Computed values

formula; space group; method; result
FrBiCdCl₆; No. 149; r²SCAN+rVV10; "hole mass (in the ab plane) 28 m_e; hole mass (along c) 20 m_e"
Li2MgCdBi2; P-4m2; r²SCAN+rVV10; "hole mass (in the ab plane) 0.30 m_e; hole mass (along c) 0.34 m_e"
Na3ThTi2Te6; C2/m; r²SCAN+rVV10; "hole mass (along a) 0.72 m_e; hole mass (along b) 1.1 m_e; hole mass (normal to the ab plane) 12 m_e"
Rb₂GeTeO₆; No. 146; r2SCAN; "hole mass (in the ab plane) 5.8 m_e; hole mass (along c) 32 m_e"
NdSb5O12; R-3m; r2SCAN; "hole mass (in the ab plane) 1.6 m_e; hole mass (along c) 5.7 m_e"
SbSe₆IF₆; No. 13; r²SCAN+rVV10; "hole mass (along c) 2.1 m_e; hole mass (along b) 3.8 m_e; hole mass (normal to the bc plane) 22 m_e"
tantalum oxyphosphate (TaO(PO₄)); No. 85; r2SCAN; "hole mass (in the ab plane) 2.6 m_e; hole mass (along c) 1.8 m_e"
Sr₄AsS₂Cl; No. 139; r²SCAN+rVV10; "hole mass (in the ab plane) 0.47 m_e; hole mass (along c) 1.1 m_e"
CsYIn2Cl6; R3; r²SCAN+rVV10; "hole mass (in the ab plane) 3.9 m_e; hole mass (along c) 9.1 m_e"
ThAgAsO; No. 129; r2SCAN; "hole mass (in the ab plane) 0.18 m_e; hole mass (along c) 0.57 m_e"
KLiBeF₄; No. 173; r2SCAN; "hole mass (in the ab plane) 29 m_e; hole mass (along c) 4.3 m_e"
Na₂PdS₂; No. 36; r2SCAN; "hole mass (along a) 1.3 m_e; hole mass (along c) 3.1 m_e; hole mass (along b) 3.5 m_e"
PdTiSe2; C2/m; r²SCAN+rVV10; "hole mass (along b) 0.45 m_e; hole mass (at 5° from the normal to the ab plane) 0.48 m_e; hole mass (at 5° from a) 1.4 m_e"
Na₃Ca₂TaO₆; No. 70; r2SCAN; "hole mass (along c) 3.0 m_e; hole mass (along a) 3.8 m_e; hole mass (along b) 12 m_e"
LiTlPbCl₄; No. 11; r²SCAN+rVV10; "hole mass (at 9° from c) 1.3 m_e; hole mass (at 9° from the normal to the bc plane) 2.6 m_e; hole mass (along b) 3.1 m_e"
C10H10F6O; P-1; r²SCAN+rVV10; "hole mass (at 2° from [1−10]) 6.8 m_e; hole mass (at 17° from [110]) 43 m_e"
KAsO3; P-1; r2SCAN; "hole mass (along [110]) 6.9 m_e; hole mass (at 4° from [1−10]) 44 m_e"
CsLu₂F₈; No. 65; r2SCAN; "hole mass (along c) 4.4 m_e; hole mass (along a) 10 m_e"
CsBiGeO₄; No. 11; r2SCAN; "hole mass (along b) 3.6 m_e; hole mass (along a) 4.1 m_e; hole mass (normal to the ab plane) 41 m_e"
C14H11KO4; C2/c; r²SCAN+rVV10; hole mass (along b) 0.89 m_e
AlCr₂VS₆; No. 146; r2SCAN; "hole mass (in the ab plane) 2.5 m_e; hole mass (along c) 2.5 m_e"
C₉H₆O; No. 19; r²SCAN+rVV10; "hole mass (along c) 0.80 m_e; hole mass (along a) 1.6 m_e"
CsKFe₄S₆; No. 38; r2SCAN; "hole mass (along a) 3.4 m_e; hole mass (along b) 18 m_e; hole mass (along c) 20 m_e"
SrGeRuO₆; No. 163; r2SCAN; "hole mass (in the ab plane) 5.3 m_e; hole mass (along c) 35 m_e"
NaMoH₂F₈; No. 66; r²SCAN+U; hole mass (along a) 36 m_e
C₁₄H₂₀Cl₂N₄O₄; No. 2; r²SCAN+rVV10; "hole mass (at 14° from the normal to the ac plane) 6.6 m_e; hole mass (at 16° from [1−1−1]) 26 m_e"
TlSn₂Cl₅; No. 140; r²SCAN+rVV10; "hole mass (in the ab plane) 1.7 m_e; hole mass (along c) 2.3 m_e"
C10H12N2OS2; P-1; r²SCAN+rVV10; "hole mass (at 26° from [1−10]) 0.96 m_e; hole mass (at 20° from [110]) 5.2 m_e"
KBiTeO₆; No. 149; r2SCAN; "hole mass (in the ab plane) 8.7 m_e; hole mass (along c) 23 m_e"
AgMgInSe₃; No. 8; r²SCAN+rVV10; "hole mass (along b) 0.30 m_e; hole mass (at 2° from c) 2.6 m_e; hole mass (at 2° from the normal to the bc plane) 13 m_e"
ErZn₃P₃; No. 194; r2SCAN; "hole mass (in the ab plane) 0.36 m_e; hole mass (along c) 0.78 m_e"
SrLaO₂(O₂); No. 8; r2SCAN; "hole mass (at 16° from the normal to the ab plane) 2.0 m_e; hole mass (at 16° from a) 4.3 m_e; hole mass (along b) 6.6 m_e"